Calculated properties

quartz (O2Si) (space group No. 154), hydrogen interstitial next to a phosphorus-on-silicon substitution, charge -1, spin 1/2, about C1 symmetry, nucleus: O with 2 Si at 1.61 Å, 3.78 Å from the atom with the most spin by r2SCAN on HSE06 geometries (remark: this charge is never the stable one; in a test radical the isotropic part was over 25% off the all-electron value) → isotropic part of the ¹⁷O hyperfine tensor -7.14 MHz, ¹⁷O dipolar hyperfine coupling T (A∥ = a_iso + 2T) -0.72 MHz
monoclinic O2Zr (space group No. 14), hydrogen interstitial next to a nitrogen-on-oxygen substitution, charge +1, spin 1/2, on the O site with 3 Zr at a mean 2.09 Å, about C1 symmetry, nucleus: O with 4 Zr at 2.17 to 2.32 Å and 1 H at 2.31 Å, 2.79 Å from the atom with the most spin by DD-PBE0 on HSE06 geometries (remark: this charge is never the stable one) → isotropic part of the ¹⁷O hyperfine tensor -2.35 MHz, ¹⁷O dipolar hyperfine coupling T (A∥ = a_iso + 2T) -1.85 MHz, CQ(¹⁷O) -0.69 MHz, Voronoi atomic spin population ρ 0.008 electrons
alpha-Al2O3 (space group R-3c), C on Al's site next to interstitial O, charge +2, spin 1/2, about C1 symmetry, nucleus: O with 1 O at 1.40 Å and 1 C at 1.41 Å, part of the defect, 2.08 Å from the atom with the most spin by DFT-HSE06 → isotropic part of the ¹⁷O hyperfine tensor -155 MHz, ¹⁷O dipolar hyperfine coupling T (A∥ = a_iso + 2T) -14.6 MHz, Voronoi atomic spin population ρ 0.085 electrons, site-projected net spin of s character (PAW sphere) 0.017 electrons, p-orbital spin population in the atom's PAW sphere 0.066 electrons
baddeleyite-type HfO2, titanium-on-hafnium substitution, charge -2, spin 1, about C1 symmetry, nucleus: O with 3 Hf at 2.09 to 2.18 Å and 1 Ti at 2.29 Å, 2.29 Å from the atom with the most spin by r2SCAN on HSE06 geometries (remark: in a test radical the isotropic part was over 25% off the all-electron value) → isotropic part of the ¹⁷O hyperfine tensor 0.10 MHz, ¹⁷O dipolar hyperfine coupling T (A∥ = a_iso + 2T) 0.51 MHz
bixbyite In2O3 (space group No. 206), cobalt-on-indium substitution, charge +1, spin 1/2, on the In site with 6 O at a mean 2.18 Å, about S6 symmetry, nucleus: O with 4 In at 2.12 to 2.24 Å, 4.06 Å from the atom with the most spin, mean of 6 alike by DD-PBE0 on HSE06 geometries → isotropic part of the ¹⁷O hyperfine tensor -1.18 MHz, ¹⁷O dipolar hyperfine coupling T (A∥ = a_iso + 2T) -0.51 MHz, CQ(¹⁷O) -1.37 MHz, Voronoi atomic spin population ρ 0.001 electrons
OZn, missing zinc atom next to an indium-on-zinc substitution, charge +1, spin 1, about Cs symmetry, nucleus: O with 4 Zn at 1.95 to 1.98 Å, 3.01 Å from the atom with the most spin, mean of 2 alike by DFT-HSE06 → isotropic part of the ¹⁷O hyperfine tensor -2.22 MHz, ¹⁷O dipolar hyperfine coupling T (A∥ = a_iso + 2T) -3.08 MHz, CQ(¹⁷O) -0.59 MHz, quadrupolar asymmetry parameter ηQ 0.66, Voronoi atomic spin population ρ 0.033 electrons, site-projected net spin of s character (PAW sphere) 0.001 electrons
rutile O2Ti (space group No. 136), hydrogen interstitial, charge 0, spin 1/2, about C1 symmetry, nucleus: O with 3 Ti at 1.88 to 2.02 Å, 2.02 Å from the atom with the most spin by PBEsol on HSE06 geometries → isotropic part of the ¹⁷O hyperfine tensor 4.78 MHz, ¹⁷O dipolar hyperfine coupling T (A∥ = a_iso + 2T) -2.09 MHz, Voronoi atomic spin population ρ 0.012 electrons